[rVV10] magnesium manganese chloride (Mg2MnCl6) (C2/m, #12), nanosheet, layer count 2: effective mass of electrons = 1.76 m0
[SCAN] Li2PdI6 (P-31m) (remark: doubtful): effective mass of electrons = 1.94 m0
[r2SCAN meta-GGA] SrCa3Ge2S8 (C2, #5): effective mass of electrons = 0.62 m0
[DFT-LDA] strontium calcium gallium phosphide (SrCa5Ga4P8) (C2, #5): effective mass of electrons = 0.37 m0